crystal; symmetry; functional; formation energy [eV per atom]; observed
BaCu4AlGe3; Cmcm; r²SCAN; -0.23; -
Si2NH7; P21; r²SCAN+D4; -0.17; -
AuS2At; C2/m; r²SCAN+D4; 0.01; -
2H-WTe2; -; PBE; -0.07; WTe2 (Pmn21): formation enthalpy -38 kJ/mol (single crystal, 298.15 K, fluorine combustion calorimetry)
Mg2GeSiP4; Pc; r²SCAN; -0.46; -
NbMnP; Pnma; r²SCAN; -0.86; -
CaNiPd3O8; R-3m; r²SCAN+U; -1.16; -
VCr2Si6; C222; r²SCAN; -0.31; -
Cs2SrCaBi2; Pmc2_1; r²SCAN+rVV10; -0.89; -
yavapaiite-type SrGe(PO4)2; C2/m; r²SCAN; -2.55; -
RbLuInF7; P6_3; r²SCAN; -3.48; -
MgHgI2; P-3m1; r²SCAN+rVV10; -0.83; -
TiVH4; R-3m; r²SCAN; -0.39; -
Cr2O3; C2/c; r²SCAN+U; -2.25; Cr2O3 (hexagonal, R-3c): formation enthalpy -1128.4 kJ/mol (298 K)
LiFeAs2O7; C2; r²SCAN+U; -1.68; -
Ba2Sn; Pnma; r²SCAN; -0.77; -
Cs3Mo2I9; R3m; r²SCAN+rVV10; -1.01; -
BaRh3Pb2; P6mm; r²SCAN; -0.32; -
TaNiPt; Ama2; r²SCAN; -0.59; -
SrAcCuH6; I4mm; r²SCANh; -0.53; -
Sr5In3; I4/mcm; PBE; -0.35; -
TaFeP; Pnma; LDA; -0.99; -
Ti3O2; Amm2; r²SCAN; -2.26; -
CeTe2; P4/nmm; PBE; -1.23; -